Calculated properties

According to one-shot HSE06 on r2SCAN+rVV10 orbitals and geometries, an M-phase (P21/c) ZrO2 (-111) film with 6 layers of metal ions and vacuum on both sides (bare, doped with 1 N for O and 1 F for O per 44 Å² cell, dopants in the outermost cation layer) (remark: the same calculation in r2SCAN+rVV10 missed its lab check) has a segregation energy E_seg relative to the slab center (negative = favorable) of -0.691 eV per N. At the one-shot HSE06 on r2SCAN+rVV10 orbitals and geometries level, a free-standing (100) slab of polar orthorhombic (Pca21) HfO2 with 6 cation layers (polar axis c, 1×2 cell, bare, doped with 1 N for O and 1 F for O per 51 Å² cell, dopants in the second cation layer) (remark: the same calculation in r2SCAN+rVV10 missed its lab check; the doped film is only metastable; the doped film is only metastable with the dopants in the middle) shows a segregation energy E_seg relative to the slab center (negative = favorable) of -0.130 eV per N.